Calculated properties

Within AM05, trigonal FeHfS2 (space group P-31m, #162) (remark: not the ground state) is found to have a density of states within about 0.4 eV of the Fermi level of 0.790 states/eV per atom, a spin polarisation near the Fermi level of -41.40 % and a largest spin moment on one atom of 2.757 μB.
Within optB86b-vdW, triclinic Ni2LiNaO4 (space group P-1, #2) is found to have a density of states within about 0.4 eV of the Fermi level of 0.294 states/eV per atom, a spin polarisation near the Fermi level of 59.47 % and a largest spin moment on one atom of 0.745 μB.
Within r²SCAN, tetragonal Zn4AgInLa6 (space group I4/mmm, #139) is found to have a density of states within about 0.4 eV of the Fermi level of 0.909 states/eV per atom.
Within r²SCAN, orthorhombic CdFe3 (space group Cmmm, #65) (remark: doubtful: the cells may differ in a second way, such as a distortion that only some of them made, so their differences needn't come from the stated change) is found to have a density of states within about 0.4 eV of the Fermi level of 0.626 states/eV per atom and a spin polarisation near the Fermi level of -51.70 %.